{"compound": "Ba2ScZrO6", "space_group": "#225", "method": "LDA", "D(E) averaged from about 0.2 eV below to about 0.2 eV above EF [states/eV per atom]": 0.741, "VRH shear modulus G [GPa]": 81.81, "Young's modulus (Voigt–Reuss–Hill average) [GPa]": 208.3, "single-crystal elastic constant C11 [GPa]": 298.5, "single-crystal elastic constant C12 [GPa]": 80.35, "single-crystal elastic constant C44 [GPa]": 67.40}
{"compound": "α-VIr", "system": "-1% uniaxial strain along [100]", "method": "SG4", "remark": "doubtful: the average over energy may be far from the value at the Fermi level itself, and can even change the other way", "D(E) averaged from about 0.2 eV below to about 0.2 eV above EF [states/eV per atom]": 0.675}
{"compound": "ScYInGa", "space_group": "#99", "method": "PBEsol", "D(E) averaged from about 0.2 eV below to about 0.2 eV above EF [states/eV per atom]": 0.536, "average vF [10⁵ m/s]": 3.708, "VRH shear modulus G [GPa]": 28.66, "Young's modulus (Voigt–Reuss–Hill average) [GPa]": 75.96, "single-crystal elastic constant C11 [GPa]": 86.73, "single-crystal elastic constant C12 [GPa]": 64.17}
{"compound": "BaLaPd2P2", "space_group": "#164", "system": "at 6 GPa", "method": "WC", "D(E) averaged from about 0.2 eV below to about 0.2 eV above EF [states/eV per atom]": 0.265}
{"compound": "Ag2NiGeS4", "space_group": "#82", "method": "r2SCAN", "remark": "doubtful: the run may have ended in a false, metastable or unconverged electronic or spin state", "D(E) averaged from about 0.2 eV below to about 0.2 eV above EF [states/eV per atom]": 0.407, "spin polarization near the Fermi level [%]": -99.15}
{"compound": "Sc4CSeS2", "space_group": "#10", "method": "PBEsol", "D(E) averaged from about 0.2 eV below to about 0.2 eV above EF [states/eV per atom]": 0.325, "VRH shear modulus G [GPa]": 76.64, "Young's modulus (Voigt–Reuss–Hill average) [GPa]": 187.1, "isotropic Poisson ratio (VRH)": 0.221, "polycrystalline longitudinal sound velocity [km s⁻¹]": 7.148, "shear sound speed (polycrystalline) [km s⁻¹]": 4.280}
{"compound": "ZrTa5Pt2", "space_group": "#115", "method": "LDA", "D(E) averaged from about 0.2 eV below to about 0.2 eV above EF [states/eV per atom]": 0.742}
{"compound": "Ba2ZnSbO6", "space_group": "#225", "system": "on the lattice of Ba2MgSbO6", "method": "r2SCAN", "D(E) averaged from about 0.2 eV below to about 0.2 eV above EF [states/eV per atom]": 0.971}